First-principles data

According to r2SCAN ΔSCF on r2SCAN+rVV10 geometries, a C atom (in C10H10O3Y; bonded to H, 2 C and Y; C-C 1.40 Å, C-Y 2.64 Å) of the adsorbed product of the step O-Y(C5H5)2* + O3 → O-Y(C5H5)(C5H5O3)* (earlier: YCp3 binds at O-H and loses Cp as CpH) on OH-terminated α-cristobalite SiO₂(101) bearing 4.9 single Si–OH groups per square nanometer (coverage 0.61 per nm²) (remark: not checked against measurements; the product may have lower forms) has a core-level C 1s binding-energy shift (relative to C bonded to H, 2 C and Y in gaseous YCp3) of 0.64 eV, an initial-state part of the C 1s shift (relative to C bonded to H, 2 C and Y in gaseous YCp3) of 1.07 eV and a final-state (screening) part of the C 1s shift (relative to C bonded to H, 2 C and Y in gaseous YCp3) of -0.43 eV.